First-principles data

SiMe3Cl adsorbed on fluorinated wurtzite ZnO(10-10), with 11.9 F per nm², molecularly adsorbed at 0.75 per nm²; r2SCAN+rVV10 (remark: the surface is metastable, as it has a lower form; at best metastable, as a reacted form is lower in r2SCAN+rVV10; a bond of the surface opens); shortest interfacial Cl-Zn bond, adsorbate Cl to substrate Zn 2.38 angstrom; largest change in Si-Cl bond length on adsorption 0.085 angstrom; largest change in Si-C bond length on adsorption -0.015 angstrom